{"formula": "the reaction CCHCHC* → CCHCC* + H* on Mo(110)", "xc": "harmonic transition-state theory on rev-vdW-DF2", "remark": "this method missed its lab check on barriers", "log10 of the forward rate constant in s⁻¹ at 200 °C": 3.9, "log10 of the forward rate constant in s⁻¹ at 300 °C": 5.5, "log10 of the forward rate constant in s⁻¹ at 400 °C": 6.6, "300 °C reverse rate constant per site at unit coverages, log10(k/s⁻¹)": 4.2}
{"formula": "cleavage of a bond to I in SiIN(C(CH3)(NCH3))(CH3)* forming SiN(C(CH3)(NCH3))(CH3)* and I* on NiSi(111) terminated by a mixed Ni/Si layer", "xc": "harmonic transition-state theory on RPBE//rev-vdW-DF2", "remark": "the surface itself rearranges", "log10 of the forward rate constant in s⁻¹ at 200 °C": 9.3, "log10 of the forward rate constant in s⁻¹ at 300 °C": 9.8, "log10 of the forward rate constant in s⁻¹ at 400 °C": 10.1, "300 °C reverse rate constant per site at unit coverages, log10(k/s⁻¹)": 1.1}
{"formula": "surface step CH3C(C)CH3* + O* → CH3C(C)CH2* + OH* on the (0001) face of ruthenium", "xc": "harmonic transition-state theory on optB88-vdW//rev-vdW-DF2", "remark": "the same calculation in rev-vdW-DF2 missed its lab check on barriers", "common logarithm of the rate constant of the forward reaction in s⁻¹ per site, at 200 °C and unit coverages": -0.1, "common logarithm of the rate constant of the forward reaction in s⁻¹ per site, at 300 °C and unit coverages": 2.2, "common logarithm of the rate constant of the forward reaction in s⁻¹ per site, at 400 °C and unit coverages": 3.8, "300 °C reverse rate constant per site at unit coverages, log10(k/s⁻¹)": 6.9}
{"formula": "dissociation of adsorbed NH2NH into adsorbed NHNH and H on Ir(111)", "xc": "harmonic transition-state theory on RPBE//rev-vdW-DF2", "log10 of the forward rate constant in s⁻¹ at 200 °C": 3.8, "log10 of the forward rate constant in s⁻¹ at 300 °C": 5.5, "log10 of the forward rate constant in s⁻¹ at 400 °C": 6.7, "300 °C reverse rate constant per site at unit coverages, log10(k/s⁻¹)": 4.9}
{"formula": "reaction Rh(EtCp)(chd)* → Rh(cyclo[C(CHCH3)CHCHCHCH])(chd)* + H* on Rh(111) precovered with 10.2 H per nm²", "case": "1.57 nm² cell, chd: 1,3-cyclohexadiene", "xc": "harmonic transition-state theory on rev-vdW-DF2", "remark": "this method missed its lab check on clean surfaces' barriers; may be too fast, as any rise to the separated fragments isn't counted", "log10 of the forward rate constant in s⁻¹ at 200 °C": 10.4, "log10 of the forward rate constant in s⁻¹ at 300 °C": 10.8, "log10 of the forward rate constant in s⁻¹ at 400 °C": 11.1}
{"formula": "splitting of adsorbed SiCl2I into adsorbed SiCl2 and one iodine adatom on the silicon-terminated (210) face of TiSi (axis lengths b < c < a)", "xc": "harmonic transition-state theory on optB88-vdW//rev-vdW-DF2", "remark": "the same calculation in rev-vdW-DF2 missed its lab check on barriers", "log10 of the forward rate constant in s⁻¹ at 200 °C": 12.1, "log10 of the forward rate constant in s⁻¹ at 300 °C": 12.1, "log10 of the forward rate constant in s⁻¹ at 400 °C": 12.2, "300 °C reverse rate constant per site at unit coverages, log10(k/s⁻¹)": 11.7}
{"formula": "CCCCC* dissociation into CCCC* and C* on the Al-terminated RuAl(100) surface", "xc": "harmonic transition-state theory on RPBE//rev-vdW-DF2", "remark": "a much lower path may exist", "log10 of the forward rate constant in s⁻¹ at 200 °C": -8.3, "log10 of the forward rate constant in s⁻¹ at 300 °C": -4.5, "log10 of the forward rate constant in s⁻¹ at 400 °C": -1.8, "300 °C reverse rate constant per site at unit coverages, log10(k/s⁻¹)": 4.3}
{"formula": "the reaction HCHO* → CH2* + O* on Si-terminated tetragonal MoSi2(112)", "xc": "harmonic transition-state theory on optB88-vdW//rev-vdW-DF2", "remark": "the same calculation in rev-vdW-DF2 missed its lab check on barriers; the surface itself rearranges", "log10 of the forward rate constant in s⁻¹ at 200 °C": 5.0, "log10 of the forward rate constant in s⁻¹ at 300 °C": 6.4, "log10 of the forward rate constant in s⁻¹ at 400 °C": 7.5, "300 °C reverse rate constant per site at unit coverages, log10(k/s⁻¹)": -1.5, "log10 of the reaction probability per incident gas molecule at 300 °C": 0.0}
{"formula": "reaction CH2CCHC(CH2)OH(a) → CH2CCHC(CH2)O(a) + H(a) on PtSi(011), Si termination, b < a < c axis convention", "xc": "harmonic transition-state theory on r2SCAN+rVV10//rev-vdW-DF2", "remark": "the same calculation in rev-vdW-DF2 missed its lab check on barriers; the barrier may be too low, as DFT didn't follow the whole path", "log10 of the forward rate constant in s⁻¹ at 200 °C": 8.0, "log10 of the forward rate constant in s⁻¹ at 300 °C": 8.5, "log10 of the forward rate constant in s⁻¹ at 400 °C": 8.9, "300 °C reverse rate constant per site at unit coverages, log10(k/s⁻¹)": 0.8, "log10 of the reaction probability per incident gas molecule at 300 °C": 0.0}
{"formula": "SiCl2* → SiCl* + Cl* on the Sc/Si-terminated ScSi(010) surface (lattice constants c < a < b)", "xc": "harmonic transition-state theory on r2SCAN+rVV10//rev-vdW-DF2", "remark": "the same calculation in rev-vdW-DF2 missed its lab check on barriers; the barrier may be far too high, as the path may not begin at the reactant's lowest pose; only an estimate, as no saddle converged", "log10 of the forward rate constant in s⁻¹ at 200 °C": 6.3, "log10 of the forward rate constant in s⁻¹ at 300 °C": 7.4, "log10 of the forward rate constant in s⁻¹ at 400 °C": 8.2, "log10 of the reaction probability per incident gas molecule at 300 °C": 0.0}
{"formula": "AlH(CH3)2Br* → AlH(CH3)2* + Br* on the Al-terminated Al3Ti(110) surface", "xc": "harmonic transition-state theory on r2SCAN+rVV10//rev-vdW-DF2", "remark": "the same calculation in rev-vdW-DF2 missed its lab check on barriers", "log10 of the forward rate constant in s⁻¹ at 200 °C": 11.0, "log10 of the forward rate constant in s⁻¹ at 300 °C": 11.3, "log10 of the forward rate constant in s⁻¹ at 400 °C": 11.6, "300 °C reverse rate constant per site at unit coverages, log10(k/s⁻¹)": 11.4}
{"formula": "reaction Mo(N(CH3)2)2(NH3)* → Mo(N(CH3)2)2(NH2)* + H* on Mo/N-terminated β-Mo2N(001)", "xc": "harmonic transition-state theory on optB88-vdW//rev-vdW-DF2", "remark": "the same calculation in rev-vdW-DF2 missed its lab check on barriers; the barrier may be too low, as DFT didn't follow the whole path", "log10 of the forward rate constant in s⁻¹ at 200 °C": 4.9, "log10 of the forward rate constant in s⁻¹ at 300 °C": 6.2, "log10 of the forward rate constant in s⁻¹ at 400 °C": 7.1, "300 °C reverse rate constant per site at unit coverages, log10(k/s⁻¹)": 2.4}
{"formula": "dissociation AlH(Me-amd)* → AlH* + Me-amd* on the Al/Sc-terminated Al3Sc(111) surface", "case": "Me-amd: N,N'-dimethylacetamidinate", "xc": "harmonic transition-state theory on r2SCAN+rVV10//rev-vdW-DF2", "remark": "the same calculation in rev-vdW-DF2 missed its lab check on barriers; DFT didn't follow the whole path", "log10 of the forward rate constant in s⁻¹ at 200 °C": 4.4, "log10 of the forward rate constant in s⁻¹ at 300 °C": 5.5, "log10 of the forward rate constant in s⁻¹ at 400 °C": 6.4, "300 °C reverse rate constant per site at unit coverages, log10(k/s⁻¹)": 8.5}